Within GW (G0W0 from PBE), antifluorite lithium telluride (-4.5% strain along [001], no Poisson relaxation) is found to have a calculated lowest direct bandgap of 4.778 eV.
GeSSe (P3m1, trigonal) was studied in optB88-vdW, where its average volume per atom equals 22.1 Å3/atom.
Within PBEsol, AlAs3Ga5P3 (Cm, monoclinic) is found to have a formation energy per atom of -0.37 eV/atom.
Within PBEsol, Hf2ZrTiSi4 (Pm) (+1.5% shear strain between [010] and [001]) is found to have a mean nearest-neighbour distance of 2.537 Å, a min. Hf–1NN distance of 2.628 Å and a d_max from Hf to its first coordination shell of 2.909 Å.
AlBaHSi (P3m1, trigonal) (-1.6% (0001) biaxial strain) was studied in PET-MAD-S 1.6 (machine-learned potential), where its lowest zone-center optical phonon frequency (negative if imaginary) equals 140.5 cm^-1.
AsBrNi2 (P-6m2, hexagonal) was studied in r2SCAN, where its density of states within about 0.2 eV of the Fermi energy equals 0.802 states/eV per atom and its average Fermi velocity equals 2.924 10⁵ m/s.
CdO2Sn (Pm, monoclinic) (keeping the MgSnO2 lattice) was studied in LDA, where its calculated band gap equals 0.00 eV.
MnCl3 (manganese(III) chloride) (R3, rhombohedral) was studied in r²SCAN+rVV10, where its magnetic moment equals 0.25 μB/atom.
Sc2Ti2O7 (Fd-3m) was studied in MS2, where its electron band mass equals 1.10 m0.
BiAlO3 (R3m) (+1.5% uniaxial strain along [11-20]) was studied in PBEsol, where its calculated band gap equals 2.36 eV.
Within PBEsol, NbO8TaW2 (Pm, monoclinic) (+2% uniaxial deformation along [001]) is found to have a density of states within about 0.4 eV of the Fermi energy of 0.393 states/eV per atom, a strain energy of 2.435 meV per atom and a uniaxial stress σ (positive in tension) of 3.695 GPa.
Cd2PbS3 (Cc, monoclinic) (chemically ordered, Cc) was studied in PBE, where its bulk modulus K equals 40 GPa.
AlBN2 (P3m1, trigonal) (-1% uniaxial deformation along [11-20]) was studied in PET-MAD-S 1.6 (machine-learned potential), where its strain energy equals 0.944 meV per atom and its uniaxial stress σ (positive in tension) equals -3.657 GPa.
Al4GaInN6 (Cm, monoclinic) was studied in PET-MAD-S 1.6 (machine-learned potential), where its lowest zone-center optical phonon frequency (negative if imaginary) equals 120.3 cm^-1.
InN3ScY (P3m1, trigonal) (-2% uniaxial deformation along [0001]) was studied in PBEsol, where its ⟨ε_⊥⟩ equals 0.446 %.
AsGaP2S6 (R3, rhombohedral) was studied in rVV10 (remark: without LO-TO splitting), where its ω_max(Γ) equals 510 cm^-1.